Relaxed structures from a DFT study of C on Al's site at the threading edge (a-type) dislocation in AlN (P63mc)

They can include metastable forms and reference structures, such as a clean host or a free molecule. Learned potentials proposed many of the starting structures, and made any amorphous part.

The host after the guest has left (340 Al and 340 N atoms), relaxed in r2SCAN:
680
Lattice="26.4386 0 -0.0002 1.6211 26.9622 -0.0001 0 0 9.9566" pbc="T T T"
Al 23.697 21.799 0.009
Al 23.766 18.798 0.064
N 11.904 8.877 1.841
N 9.054 9.107 1.821
N 23.767 19.002 1.838
N 18.844 0.243 1.898
N 22.108 0.163 1.897
N 25.371 0.19 1.897
N 2.235 0.314 1.897
N 15.541 0.415 1.898
N 5.567 0.477 1.895
N 12.217 0.614 1.9
N 8.907 0.687 1.903
N 20.517 2.846 1.893
N 23.733 2.818 1.893
N 0.526 2.87 1.895
N 3.802 2.996 1.898
N 17.279 2.954 1.895
N 13.987 3.132 1.898
N 7.14 3.197 1.891
N 10.613 3.366 1.908
N 22.154 5.494 1.889
N 25.304 5.5 1.889
N 2.023 5.585 1.89
N 19 5.566 1.891
N 5.19 5.746 1.881
N 15.824 5.71 1.894
N 12.606 5.941 1.901
N 9.44 6.438 1.888
N 20.688 8.229 1.881
N 23.733 8.183 1.881
N 26.781 8.233 1.882
N 3.364 8.372 1.883
N 17.676 8.363 1.881
N 6.328 8.559 1.877
N 14.727 8.566 1.875
N 22.244 10.906 1.873
N 25.228 10.903 1.873
N 1.757 11.03 1.876
N 19.283 11.037 1.876
N 4.685 11.243 1.878
N 16.361 11.244 1.876
N 13.472 11.489 1.866
N 7.53 11.586 1.861
N 10.551 11.679 1.852
N 23.738 13.579 1.864
N 20.803 13.693 1.869
N 26.679 13.673 1.867
N 3.145 13.917 1.876
N 17.899 13.927 1.877
N 14.987 14.144 1.874
N 6.04 14.186 1.872
N 9.029 14.317 1.868
N 12.041 14.307 1.868
N 22.302 16.314 1.855
N 25.187 16.282 1.851
N 1.609 16.573 1.873
N 19.437 16.6 1.875
N 4.523 16.82 1.876
N 16.515 16.812 1.877
N 7.509 16.968 1.876
N 10.533 17.014 1.875
N 13.549 16.962 1.876
N 26.43 19.219 1.863
N 21.067 19.256 1.869
N 2.889 19.441 1.876
N 18.149 19.461 1.878
N 5.911 19.595 1.88
N 15.139 19.606 1.881
N 8.988 19.678 1.881
N 12.074 19.681 1.882
N 23.699 21.787 1.914
N 27.176 21.923 1.9
N 20.248 21.968 1.901
N 4.07 22.126 1.893
N 16.95 22.173 1.894
N 7.324 22.275 1.891
N 10.532 22.336 1.89
N 13.728 22.303 1.891
N 22.062 24.493 1.903
N 25.374 24.468 1.903
N 2.27 24.605 1.898
N 18.734 24.673 1.899
N 5.599 24.783 1.895
N 8.904 24.943 1.896
N 15.427 24.868 1.896
N 12.158 24.979 1.896
Al 21.863 20.937 2.437
Al 25.54 20.87 2.425
Al 18.877 2.047 2.475
Al 22.118 1.968 2.475
Al 25.356 1.992 2.475
Al 2.185 2.106 2.477
Al 15.597 2.215 2.474
Al 5.488 2.251 2.483
Al 12.262 2.428 2.474
Al 8.908 2.516 2.477
Al 20.559 4.644 2.477
Al 23.729 4.615 2.477
Al 0.464 4.665 2.479
Al 3.636 4.784 2.484
Al 17.375 4.752 2.476
Al 14.15 4.929 2.474
Al 10.82 5.196 2.469
Al 22.195 7.288 2.479
Al 25.271 7.293 2.479
Al 1.898 7.379 2.483
Al 19.136 7.362 2.479
Al 4.925 7.533 2.49
Al 16.118 7.503 2.48
Al 13.171 7.708 2.477
Al 7.929 7.809 2.492
Al 10.402 8.05 2.454
Al 20.727 10.019 2.478
Al 23.735 9.969 2.478
Al 26.747 10.021 2.479
Al 3.287 10.167 2.48
Al 17.757 10.16 2.478
Al 6.23 10.384 2.472
Al 14.831 10.365 2.474
Al 11.95 10.636 2.47
Al 9.066 10.793 2.468
Al 22.242 12.682 2.475
Al 25.232 12.678 2.475
Al 1.758 12.816 2.476
Al 19.287 12.825 2.476
Al 4.677 13.048 2.473
Al 16.375 13.044 2.474
Al 7.565 13.341 2.477
Al 13.467 13.268 2.474
Al 10.536 13.424 2.475
Al 23.737 15.336 2.471
Al 26.692 15.443 2.473
Al 20.795 15.469 2.473
Al 3.141 15.715 2.474
Al 17.91 15.726 2.475
Al 14.989 15.933 2.475
Al 6.054 15.964 2.477
Al 9.032 16.088 2.477
Al 12.03 16.078 2.476
Al 25.153 18.035 2.457
Al 22.353 18.076 2.46
Al 1.511 18.366 2.472
Al 19.542 18.396 2.474
Al 4.444 18.607 2.475
Al 16.6 18.605 2.475
Al 7.47 18.75 2.475
Al 13.587 18.745 2.475
Al 10.532 18.795 2.475
Al 2.482 21.193 2.46
Al 18.523 21.224 2.463
Al 5.74 21.372 2.469
Al 15.3 21.387 2.47
Al 8.943 21.461 2.472
Al 12.12 21.466 2.472
Al 23.713 23.599 2.467
Al 27.074 23.711 2.468
Al 20.354 23.759 2.469
Al 3.977 23.906 2.471
Al 17.035 23.962 2.471
Al 7.284 24.063 2.472
Al 10.537 24.128 2.473
Al 13.769 24.096 2.472
Al 22.083 26.308 2.472
Al 25.363 26.282 2.472
Al 2.228 26.401 2.474
Al 18.779 26.473 2.473
Al 5.553 26.569 2.475
Al 8.895 26.744 2.473
Al 15.463 26.669 2.472
Al 12.17 26.786 2.472
Al 6.668 4.846 2.576
N 10.451 8.018 4.316
N 11.953 10.618 4.344
N 9.074 10.771 4.323
N 10.533 13.408 4.349
N 23.736 15.307 4.347
N 22.328 18.011 4.324
N 25.175 17.97 4.317
N 22.119 1.984 4.384
N 25.357 2.012 4.383
N 2.188 2.133 4.384
N 18.877 2.065 4.384
N 15.597 2.238 4.386
N 5.5 2.293 4.388
N 8.903 2.548 4.398
N 12.26 2.454 4.393
N 23.73 4.624 4.378
N 0.464 4.677 4.378
N 20.562 4.653 4.378
N 3.644 4.803 4.379
N 17.382 4.76 4.379
N 14.162 4.938 4.382
N 6.795 4.959 4.355
N 10.835 5.201 4.39
N 22.198 7.286 4.371
N 25.271 7.292 4.371
N 1.895 7.373 4.372
N 19.143 7.354 4.37
N 4.91 7.517 4.368
N 16.137 7.486 4.367
N 7.898 7.722 4.366
N 13.207 7.68 4.359
N 20.722 10.005 4.365
N 23.736 9.959 4.365
N 26.753 10.009 4.366
N 3.295 10.149 4.366
N 17.751 10.14 4.366
N 14.826 10.342 4.364
N 6.238 10.354 4.369
N 22.235 12.664 4.359
N 25.239 12.661 4.359
N 1.775 12.795 4.362
N 19.272 12.802 4.362
N 4.694 13.025 4.367
N 16.361 13.021 4.366
N 7.58 13.322 4.354
N 13.456 13.251 4.359
N 20.778 15.439 4.354
N 26.71 15.414 4.352
N 3.154 15.694 4.365
N 17.9 15.704 4.365
N 6.065 15.948 4.363
N 14.98 15.917 4.366
N 9.035 16.079 4.361
N 12.025 16.067 4.362
N 1.504 18.344 4.358
N 19.549 18.374 4.363
N 4.44 18.597 4.37
N 16.605 18.593 4.371
N 7.469 18.748 4.371
N 13.588 18.74 4.371
N 10.532 18.794 4.37
N 25.54 20.898 4.4
N 21.873 20.953 4.4
N 2.47 21.205 4.389
N 18.535 21.233 4.39
N 5.734 21.386 4.383
N 15.306 21.396 4.383
N 8.942 21.473 4.379
N 12.122 21.476 4.379
N 23.713 23.613 4.394
N 27.074 23.74 4.387
N 20.354 23.784 4.389
N 3.977 23.935 4.385
N 17.035 23.985 4.386
N 7.286 24.089 4.384
N 10.538 24.148 4.383
N 13.768 24.116 4.384
N 22.082 26.328 4.389
N 25.364 26.302 4.388
N 2.231 26.43 4.386
N 18.776 26.499 4.387
N 5.556 26.603 4.385
N 15.459 26.696 4.388
N 8.897 26.775 4.389
N 12.168 26.811 4.388
Al 7.138 3.257 4.949
Al 5.213 5.748 4.944
Al 12.631 5.949 4.944
Al 9.478 6.51 4.929
Al 9.072 9.058 4.939
Al 22.108 0.184 4.963
Al 25.373 0.214 4.962
Al 2.237 0.344 4.962
Al 18.841 0.266 4.962
Al 15.538 0.443 4.962
Al 5.568 0.513 4.961
Al 12.215 0.639 4.96
Al 8.909 0.709 4.96
Al 23.733 2.834 4.962
Al 0.525 2.89 4.961
Al 20.517 2.862 4.962
Al 3.801 3.021 4.956
Al 17.28 2.972 4.96
Al 13.991 3.155 4.958
Al 10.619 3.389 4.956
Al 22.155 5.501 4.962
Al 25.303 5.508 4.963
Al 2.021 5.592 4.96
Al 19.005 5.571 4.96
Al 15.837 5.714 4.955
Al 20.688 8.222 4.965
Al 23.733 8.179 4.965
Al 26.782 8.228 4.966
Al 17.679 8.35 4.964
Al 3.365 8.364 4.967
Al 6.341 8.531 4.961
Al 14.736 8.544 4.963
Al 11.912 8.854 4.951
Al 22.239 10.893 4.967
Al 25.233 10.891 4.967
Al 1.769 11.015 4.967
Al 19.273 11.018 4.966
Al 4.7 11.221 4.964
Al 16.35 11.221 4.964
Al 13.462 11.468 4.961
Al 7.554 11.555 4.962
Al 10.546 11.654 4.958
Al 23.737 13.557 4.967
Al 20.79 13.67 4.966
Al 26.693 13.652 4.967
Al 3.162 13.895 4.964
Al 17.884 13.904 4.964
Al 14.972 14.123 4.964
Al 6.061 14.163 4.965
Al 9.035 14.303 4.962
Al 12.031 14.29 4.963
Al 25.196 16.242 4.966
Al 22.293 16.272 4.966
Al 1.616 16.551 4.963
Al 19.431 16.576 4.964
Al 4.532 16.802 4.968
Al 16.508 16.793 4.967
Al 13.544 16.948 4.967
Al 7.513 16.957 4.967
Al 10.532 17.006 4.966
Al 23.766 18.798 5.042
Al 21.106 19.219 4.97
Al 26.387 19.18 4.968
Al 2.866 19.426 4.972
Al 18.171 19.444 4.971
Al 5.903 19.592 4.969
Al 15.146 19.599 4.969
Al 8.986 19.678 4.967
Al 12.076 19.68 4.967
Al 23.697 21.799 4.987
Al 27.179 21.949 4.971
Al 20.248 21.99 4.97
Al 4.065 22.146 4.967
Al 16.954 22.188 4.966
Al 7.322 22.291 4.965
Al 10.533 22.349 4.965
Al 13.73 22.315 4.965
Al 22.06 24.515 4.965
Al 25.375 24.49 4.964
Al 2.272 24.635 4.964
Al 18.731 24.699 4.964
Al 5.6 24.812 4.964
Al 15.425 24.891 4.963
Al 8.907 24.966 4.963
Al 12.158 24.998 4.963
N 11.904 8.877 6.82
N 9.054 9.107 6.799
N 13.472 11.489 6.844
N 7.53 11.586 6.839
N 10.551 11.679 6.83
N 23.738 13.579 6.842
N 20.803 13.693 6.847
N 26.679 13.673 6.846
N 9.029 14.317 6.846
N 12.041 14.307 6.846
N 22.302 16.314 6.833
N 25.187 16.282 6.829
N 23.767 19.002 6.816
N 26.43 19.219 6.842
N 21.067 19.255 6.847
N 18.844 0.243 6.876
N 22.108 0.163 6.876
N 25.371 0.19 6.876
N 2.235 0.314 6.875
N 15.541 0.415 6.876
N 5.567 0.477 6.873
N 12.217 0.614 6.878
N 8.907 0.687 6.882
N 20.517 2.846 6.872
N 23.733 2.818 6.872
N 0.526 2.87 6.873
N 3.802 2.996 6.876
N 17.279 2.954 6.873
N 13.987 3.132 6.877
N 7.14 3.197 6.869
N 10.613 3.366 6.886
N 22.154 5.494 6.867
N 25.304 5.5 6.867
N 2.023 5.585 6.869
N 19 5.566 6.869
N 5.19 5.746 6.859
N 15.824 5.71 6.873
N 12.606 5.941 6.879
N 9.44 6.438 6.866
N 20.688 8.229 6.859
N 23.733 8.183 6.859
N 26.781 8.233 6.86
N 3.364 8.372 6.861
N 17.676 8.363 6.859
N 6.328 8.559 6.856
N 14.727 8.566 6.853
N 22.244 10.906 6.852
N 25.228 10.903 6.852
N 1.757 11.03 6.854
N 19.283 11.037 6.854
N 4.685 11.243 6.856
N 16.361 11.244 6.855
N 3.145 13.917 6.855
N 17.899 13.927 6.855
N 14.987 14.144 6.852
N 6.04 14.186 6.85
N 1.609 16.573 6.851
N 19.437 16.6 6.853
N 4.523 16.82 6.854
N 16.515 16.812 6.856
N 7.509 16.968 6.854
N 10.533 17.014 6.853
N 13.549 16.961 6.854
N 2.889 19.441 6.854
N 18.149 19.461 6.857
N 5.911 19.595 6.859
N 15.139 19.606 6.86
N 8.988 19.678 6.86
N 12.074 19.681 6.86
N 23.699 21.787 6.892
N 27.176 21.923 6.879
N 20.248 21.968 6.88
N 4.07 22.126 6.871
N 16.95 22.173 6.872
N 7.324 22.275 6.869
N 10.532 22.336 6.868
N 13.728 22.303 6.87
N 22.062 24.493 6.882
N 25.374 24.468 6.881
N 2.27 24.605 6.877
N 18.734 24.673 6.877
N 5.599 24.783 6.873
N 8.904 24.943 6.874
N 15.427 24.868 6.875
N 12.158 24.979 6.875
Al 10.82 5.196 7.447
Al 10.402 8.05 7.432
Al 11.95 10.636 7.448
Al 9.066 10.793 7.447
Al 23.737 15.336 7.45
Al 25.153 18.035 7.435
Al 22.353 18.076 7.438
Al 1.511 18.366 7.45
Al 21.864 20.937 7.415
Al 25.54 20.87 7.403
Al 2.482 21.193 7.438
Al 18.523 21.224 7.441
Al 5.74 21.372 7.447
Al 15.3 21.387 7.448
Al 23.713 23.599 7.445
Al 27.074 23.711 7.446
Al 20.354 23.759 7.448
Al 3.977 23.906 7.449
Al 17.035 23.962 7.45
Al 7.284 24.063 7.45
Al 18.877 2.047 7.453
Al 22.118 1.968 7.453
Al 25.356 1.992 7.454
Al 2.185 2.106 7.456
Al 15.597 2.215 7.453
Al 5.488 2.251 7.461
Al 12.262 2.428 7.452
Al 8.908 2.516 7.455
Al 20.559 4.644 7.455
Al 23.729 4.615 7.455
Al 0.464 4.665 7.457
Al 3.636 4.784 7.463
Al 17.375 4.752 7.455
Al 14.15 4.929 7.452
Al 22.195 7.288 7.457
Al 25.271 7.293 7.458
Al 1.898 7.379 7.461
Al 19.136 7.362 7.458
Al 4.925 7.532 7.469
Al 16.118 7.503 7.458
Al 13.171 7.708 7.456
Al 7.929 7.809 7.47
Al 20.727 10.019 7.456
Al 23.735 9.969 7.456
Al 26.747 10.021 7.457
Al 3.287 10.167 7.458
Al 17.757 10.16 7.456
Al 6.23 10.384 7.45
Al 14.831 10.365 7.452
Al 22.242 12.682 7.454
Al 25.232 12.678 7.454
Al 1.758 12.816 7.455
Al 19.287 12.825 7.454
Al 4.677 13.048 7.452
Al 16.375 13.044 7.452
Al 7.565 13.341 7.455
Al 13.467 13.268 7.452
Al 10.536 13.424 7.454
Al 26.692 15.443 7.451
Al 20.795 15.469 7.452
Al 3.141 15.715 7.452
Al 17.91 15.726 7.453
Al 14.989 15.933 7.454
Al 6.054 15.964 7.455
Al 9.032 16.088 7.455
Al 12.03 16.078 7.455
Al 19.542 18.396 7.452
Al 4.444 18.607 7.454
Al 16.6 18.605 7.453
Al 7.47 18.75 7.453
Al 13.587 18.745 7.453
Al 10.532 18.795 7.453
Al 8.943 21.461 7.45
Al 12.12 21.466 7.45
Al 10.537 24.128 7.451
Al 13.769 24.096 7.45
Al 22.083 26.308 7.451
Al 25.363 26.282 7.451
Al 2.228 26.401 7.452
Al 18.779 26.473 7.451
Al 5.553 26.569 7.453
Al 8.895 26.744 7.451
Al 15.463 26.669 7.451
Al 12.17 26.786 7.45
Al 6.668 4.846 7.555
N 6.795 4.959 9.333
N 22.198 7.286 9.349
N 25.271 7.292 9.349
N 1.895 7.373 9.35
N 19.143 7.354 9.348
N 4.91 7.517 9.346
N 16.137 7.486 9.345
N 7.898 7.722 9.344
N 13.207 7.68 9.337
N 10.451 8.018 9.294
N 20.722 10.005 9.344
N 23.736 9.959 9.343
N 26.753 10.009 9.344
N 3.295 10.149 9.345
N 17.751 10.14 9.344
N 14.826 10.342 9.342
N 6.238 10.354 9.347
N 11.953 10.618 9.322
N 9.074 10.771 9.301
N 22.235 12.664 9.337
N 25.239 12.661 9.337
N 1.775 12.795 9.34
N 19.272 12.802 9.341
N 4.694 13.025 9.345
N 16.361 13.021 9.344
N 7.58 13.322 9.332
N 13.456 13.251 9.337
N 10.533 13.408 9.327
N 23.736 15.307 9.325
N 20.778 15.439 9.332
N 26.71 15.414 9.33
N 3.154 15.694 9.343
N 17.9 15.704 9.344
N 6.065 15.948 9.342
N 14.98 15.917 9.344
N 9.035 16.079 9.34
N 12.025 16.067 9.34
N 22.328 18.011 9.302
N 25.175 17.97 9.296
N 1.504 18.344 9.337
N 19.549 18.374 9.341
N 4.44 18.597 9.348
N 16.605 18.593 9.35
N 7.469 18.748 9.349
N 13.588 18.74 9.349
N 10.532 18.794 9.349
N 22.119 1.984 9.362
N 25.357 2.012 9.362
N 2.188 2.133 9.362
N 18.877 2.065 9.362
N 15.597 2.238 9.364
N 5.5 2.293 9.366
N 8.903 2.548 9.376
N 12.26 2.454 9.371
N 23.73 4.624 9.356
N 0.464 4.677 9.357
N 20.562 4.653 9.357
N 3.644 4.803 9.358
N 17.382 4.76 9.358
N 14.162 4.938 9.36
N 10.835 5.201 9.368
N 25.54 20.898 9.379
N 21.873 20.953 9.378
N 2.47 21.205 9.367
N 18.535 21.233 9.368
N 5.734 21.386 9.361
N 15.306 21.396 9.361
N 8.942 21.473 9.358
N 12.122 21.476 9.358
N 23.713 23.613 9.373
N 27.074 23.74 9.366
N 20.354 23.784 9.367
N 3.977 23.935 9.363
N 17.035 23.985 9.364
N 7.286 24.089 9.363
N 10.538 24.148 9.361
N 13.768 24.116 9.363
N 22.082 26.328 9.367
N 25.364 26.302 9.367
N 2.231 26.43 9.364
N 18.776 26.499 9.365
N 5.556 26.603 9.364
N 15.459 26.696 9.366
N 8.897 26.775 9.367
N 12.168 26.811 9.367
Al 22.108 0.184 9.941
Al 25.373 0.214 9.94
Al 2.237 0.344 9.94
Al 18.841 0.266 9.94
Al 15.538 0.443 9.94
Al 5.568 0.513 9.939
Al 12.215 0.639 9.938
Al 8.909 0.709 9.938
Al 23.733 2.834 9.941
Al 0.525 2.89 9.94
Al 20.517 2.862 9.94
Al 3.801 3.021 9.934
Al 17.28 2.972 9.938
Al 13.991 3.155 9.936
Al 7.138 3.257 9.927
Al 10.619 3.389 9.934
Al 22.155 5.501 9.941
Al 25.303 5.508 9.941
Al 2.021 5.592 9.938
Al 19.005 5.571 9.938
Al 5.213 5.748 9.922
Al 15.837 5.714 9.933
Al 12.631 5.949 9.922
Al 9.478 6.51 9.907
Al 20.688 8.222 9.943
Al 23.733 8.179 9.944
Al 26.782 8.228 9.944
Al 17.679 8.35 9.943
Al 3.365 8.364 9.945
Al 6.341 8.531 9.939
Al 14.736 8.544 9.941
Al 11.912 8.854 9.929
Al 9.072 9.058 9.917
Al 22.239 10.893 9.945
Al 25.233 10.891 9.945
Al 1.769 11.015 9.945
Al 19.273 11.018 9.944
Al 4.7 11.221 9.942
Al 16.35 11.221 9.942
Al 13.462 11.469 9.939
Al 7.554 11.555 9.94
Al 10.546 11.654 9.936
Al 23.737 13.557 9.945
Al 20.79 13.67 9.944
Al 26.693 13.652 9.945
Al 3.162 13.895 9.942
Al 17.884 13.904 9.942
Al 14.972 14.123 9.942
Al 6.061 14.163 9.943
Al 9.035 14.303 9.94
Al 12.031 14.29 9.941
Al 25.196 16.242 9.944
Al 22.293 16.272 9.944
Al 1.616 16.551 9.942
Al 19.431 16.576 9.942
Al 4.532 16.802 9.946
Al 16.508 16.793 9.945
Al 13.544 16.948 9.945
Al 7.513 16.957 9.945
Al 10.532 17.006 9.944
Al 21.106 19.219 9.948
Al 26.387 19.18 9.946
Al 2.866 19.426 9.95
Al 18.171 19.444 9.95
Al 5.903 19.592 9.948
Al 15.146 19.599 9.948
Al 8.986 19.678 9.946
Al 12.076 19.68 9.946
Al 27.178 21.949 9.949
Al 20.248 21.99 9.949
Al 4.065 22.146 9.945
Al 16.954 22.188 9.945
Al 7.322 22.291 9.944
Al 10.533 22.349 9.943
Al 13.73 22.315 9.943
Al 22.06 24.515 9.943
Al 25.375 24.49 9.943
Al 2.272 24.635 9.942
Al 18.731 24.699 9.943
Al 5.6 24.812 9.942
Al 15.425 24.891 9.942
Al 8.907 24.966 9.941
Al 12.158 24.998 9.941
